| Crystal | Space group | System | Functional | Result | measured |
|---|---|---|---|---|---|
| Ti$_{12}$O$_{23}$(O$_{2}$) | Cm | - | r2SCAN | density 3.76 g/cm³; energy above competing phases 38 meV/atom; cohesive energy 6.64 eV/atom | - |
| LiVO$_{2}$(OH)$_{2}$ | C2 | - | r2SCAN+rVV10 | density 2.37 g/cm³; energy above competing phases 75 meV/atom; cohesive energy 4.76 eV/atom | - |
| ScCu2Si2 | I4/mmm | - | r2SCAN | net moment 0.00 μB per atom | - |
| AlGe$_{2}$Se | R$\bar{3}$m | - | r2SCAN+rVV10 | energy of formation -0.42 eV per atom | - |
| NaOH·H$_{2}$O | P2$_{1}$/c | - | r2SCAN | density 1.74 g/cm³; energy above competing phases -10 meV/atom; cohesive energy 3.56 eV/atom | NaOH(H2O)1 (orthorhombic, Pbca): density 1.72 g/cm³ |
| intermetallic Pd$_{15}$CuBeBi$_{7}$ | P1 | - | r2SCAN | energy of formation -0.20 eV per atom | - |
| Ga4Al2O9 | C2/m | (100) surface | r2SCAN | surface energy 0.77 J/m² | - |
| BaHgZn3Te5 | P213 | - | HSE06 | calculated band gap 1.45 eV | - |
| Na$_{8}$Th$_{3}$ZrTe$_{12}$ (sodium thorium zirconium telluride) | C2 | (26$\bar{1}$) face | r2SCAN | surface energy 0.33 J/m² | - |
| NaCuMgTe$_{2}$ (sodium copper magnesium telluride) | P3m1 | - | HSEsol | calculated band gap 1.91 eV | - |
| TiW7 | P4/mmm | - | r2SCAN | density 17.50 g/cm³; energy above competing phases 0 meV/atom; cohesive energy 7.62 eV/atom; states at Fermi level 0.35 per eV per atom | - |
| Cs2CuVS4 | Fddd | - | r2SCAN+rVV10 | calculated band gap 1.43 eV | - |